According to DFT-r2SCAN, antifluorite Mg2C has an energy of formation of 0.12 eV/atom.
According to DFT-PBEsol, triclinic Pd3Au3Cu3InSn2 in P-1 has an energy of formation of -0.23 eV/atom.
At the DFT-r2SCAN level, YRhH6 in R-3m shows an energy of formation of -0.46 eV/atom.
At the PBEsol+D3(BJ) level, tetragonal Cu2GaBO4 in I-4 (remark: doubtful: it includes the strain energy of another functional's geometry) shows an energy of formation of -1.34 eV/atom.
At the rev-vdW-DF2 level, tetragonal Hf2TaAl in P4/mmm shows an energy of formation of -0.16 eV/atom.
At the DFT-PBEsol level, SrAuZnSi2 in I-4m2 shows an energy of formation of -0.49 eV/atom.
At the rVV10 level, triclinic ScAsS4 in P-1 shows an energy of formation of -0.87 eV/atom.
At the DFT-PBEsol level, monoclinic Sr2Zn3CdO6 in C2 shows an energy of formation of -1.80 eV/atom.
At the SOGGA level, orthorhombic LuTaO4 in Cmc2_1 (remark: doubtful: it includes the strain energy of another functional's geometry) shows an energy of formation of -3.14 eV/atom.
At the DFT-PBEsol level, Ga7AlAs7Bi in R3m shows an energy of formation of -0.25 eV/atom.
According to DFT (LDA), BaMgIn2 in Fm-3m has an energy of formation of -0.34 eV/atom.
At the AM05 level, Pt4Pd6LiZn in I4/mmm (remark: doubtful: it includes the strain energy of another functional's geometry) shows an energy of formation of -0.18 eV/atom.